DFT-PBEsol run on SnCaH4 (P-6m2) (remark: doubtful: it includes the strain energy of another functional's geometry) finished: enthalpy of formation = -0.13 eV/atom
DFT-PBEsol run on CoRh (P3m1) finished: enthalpy of formation = 0.07 eV/atom
PBE+D3(BJ) run on PbAg2GeO4 (P-3m1), pressure: 2 GPa finished: density of states N(E) averaged over approximately EF ± 0.2 eV = 0.360 states/eV per atom
DFT-r2SCAN run on SnNa4O3 (Cc) finished: calculated VBM–CBM gap = 2.14 eV